Simulation summary

Formula	Space group	Method	Result
PbNiTeO6	P-31c	r2SCAN+U	electrons per atom (filled shells, Pb 6s) 0.9; band centre from the valence band top (filled shells, Pb 6s) -7.28 eV; electrons per atom (filled shells, Pb 6p) 0.9; band centre from the valence band top (filled shells, Pb 6p) -3.81 eV; electrons per atom (filled shells, Ni 3d) 8.2; band centre from the valence band top (filled shells, Ni 3d) -2.76 eV
manganese indium bromide (MnInBr3)	No. 62	r2SCAN+U+rVV10	bulk modulus 22 GPa